First-principles data

| Crystal | Space group | Theory | Rigidity modulus [GPa] | Modulus of elasticity in tension [GPa] | experiment |
|---|---|---|---|---|---|
| B4FeSc | Pbam | r²SCAN | 208 | 484 | - |
| O12S3Y2 | R-3c | r²SCAN | 19 | 49 | - |
| BiIn3Te4 | I4/mmm | r2SCAN+rVV10 | 14 | 39 | - |
| Ba7Cu4La16O40Pt4V | C2 | r2SCAN+U | 49 | 130 | - |
| Ba5Ga4Se10 | Fmm2 | r²SCAN | 20 | 51 | - |
| BMo | I41/amd | PBEsol | 217 | 535 | Young's modulus 345 GPa (α, 298 K) |
| GaNiTa4 | P4/mcc | r²SCAN | 132 | 328 | - |
| Ti3CO | C2/c | r²SCAN | 101 | 257 | - |
| Ag16Cu8MoP7Se32 | P1 | r²SCAN | 14 | 38 | - |
| Bi8CuGa15P8 | C2 | r2SCAN+rVV10 | 29 | 75 | - |
| Hf6CoGa2 | P-62m | r²SCAN | 68 | 173 | - |
| FeIr2 | Immm | r²SCAN | 140 | 360 | - |
| Co4FeNi4 | I4/mmm | r²SCAN | 83 | 221 | - |
| tetragonal Si2W | I4/mmm | r2SCAN+rVV10 | 211 | 489 | shear modulus 204 GPa, Young's modulus 468 GPa |
| Ga2OSc4 | I4/mmm | r²SCAN | 60 | 149 | - |
| BaLa2Ru | R-3m | r²SCAN | 8 | 22 | - |